Simulation summary

1. copper molybdenum oxide (Cu3Mo2O9) [No. 2], at 300 K: DFT-r2SCAN percent 4-phonon contribution to τ⁻¹ of heat-carrying phonons 15, percentage contribution of tunneling to thermal conductivity 38
2. iron palladium oxide (Fe2PdO) [No. 8]: DFT-r2SCAN ρ × λ (worst axis) 199 ×10⁻¹⁶ Ω m²
3. CsAuPaS3 [Cmcm]: r²SCAN+rVV10 Au quadrupolar coupling constant CQ (absolute value) 256 MHz, highest pure quadrupole resonance frequency of gold 129 MHz
4. TmPtGe2 [Immm]: DFT-r2SCAN Vzz at the Pt nucleus 5.44 ×10²¹ V/m², Pt-site field-gradient asymmetry parameter 0.71